Computed values

At the ωB97M-V//r2SCAN+rVV10 level, the reaction O-H* + SiMe3(NMe2) → O-SiMe2(NMe2)* + CH4 (first ligand exchange) on hydroxylated α-cristobalite SiO2(101) with 4.9 single silanols per nm² (periodic surface cell, 1.63 nm²) (remark: not checked against measurements) shows a reactant adsorption energy (negative if bound) of -0.93 eV, an energy of the separated products relative to the separated reactants of -1.86 eV, an energy of reaction from isolated reactants to isolated products, at the best site identified of -2.00 eV, a pre-desorption reaction energy, from separated reactants to adsorbed products of -1.99 eV and a desorption energy of the gas-phase product of 0.13 eV. At the rev-vdW-DF2//r2SCAN+rVV10 level, the reaction SiHCl3(g) → SiHCl2* + Cl* (dissociative adsorption) at two neighbouring top atoms (bare Si and bare Si) on otherwise hydrogen-terminated Si(111) surface (periodic surface cell, 1.15 nm²) (remark: not checked against measurements) shows a reactant adsorption energy (negative if bound) of -0.36 eV and an energy of reaction, from isolated reactants to product of -2.61 eV.